Q: What does r²SCANh give for cubic Ca6TiO8 (Fm-3m)?
A: The εs is 14.6.

Task: estimate the r²SCAN result for BaSb2B2O7 (R32).
Answer: εs 13.4

Q: What does r²SCANh give for Ruddlesden–Popper Sr3Ti2O7?
A: The εs is 117.6.
When it is measured, the static permittivity is 57.9 (ceramic, at 2.5 GHz).

Task: estimate the r²SCANh result for monoclinic ordered PbHf0.75Ti0.25O3 (Pm).
Answer: εs 66.4